P on S's site in free-standing monolayer MoS2 (2H) under 4% biaxial tension | HSE (remark: not checked against measurements) | formation energy when neutral (from black P and α-S) 1.78 eV
substrate-free 1L 2H-WS2 with one Ga adatom | HSE (remark: depends on the cell's size; not checked against measurements) | neutral-state formation energy with the Ga chemical potential set to elemental solid Ga 1.97 eV
Ga on In's site beside a vacancy of Se in free-standing monolayer InSe | r2SCAN+rVV10 (remark: a lower bound, as the guest's own compounds aren't counted; not checked against measurements) | formation enthalpy of the neutral defect in the In-rich limit, with the Ga chemical potential set by solid Ga 1.49 eV | formation enthalpy of the neutral defect in the Se-rich limit, with the Ga chemical potential set by solid Ga 1.49 eV
Cl adsorbed on free-standing single-layer SnO | HSE (remark: not checked against measurements) | neutral-state formation energy with gaseous Cl2 as the reference phase -0.53 eV